Crystal, Space group, System, Method, Result
xenotime TbPO₄, -, 300 K, r2SCAN, phonon thermal conductivity in the a direction inside one 100 nm grain 8.1 W/(m·K); intragrain lattice thermal conductivity along b for a grain size of 100 nm 8.1 W/(m·K); intragrain lattice thermal conductivity along c for a grain size of 100 nm 9.8 W/(m·K)
Li1 N2 U1, I4₁/amd, 300 K, r2SCAN, cutoff frequency for 50% of the phonon heat transport in 100 nm grains 79 cm^-1; cutoff frequency for 90% of the phonon heat transport in 100 nm grains 328 cm^-1